At the DFT-r2SCAN level, Mn₈Ga₂Al₇Sn (space group P4/nmm, no. 129) (transition: Néel) shows a fraction of the local moment magnitude retained in the spin-disordered state of 102 %.

According to r2SCAN+U, Mg₅Cd₂NiO₈ (space group P4/mmm, no. 123) has a shear modulus of elasticity of 91 GPa and a Young's modulus E of 230 GPa.

At the DFT-r2SCAN level, Lu₆Hf₂WC₈ (space group P3̄1m, no. 162) shows a formation energy of -0.56 eV atom⁻¹.

At the PBEsol against the same structure relaxed again level, PaAl₃ (space group Pm3̄m, no. 221) (compare: structure) shows a relative energy ΔE_PBEsol referenced to the lower-energy structure reported for the trial of 12 meV per atom.